Simulation summary

When ordered HTa₀.₅Nb₀.₅O₃ (#148) is calculated with mBJ, the electron band mass is 0.76 m₀.
When AlBN₂ (#8) ((001) biaxial strain, ε_∥ = +1%, ε_⊥ = 0) is calculated with PW91, the electron band mass is 0.75 m₀.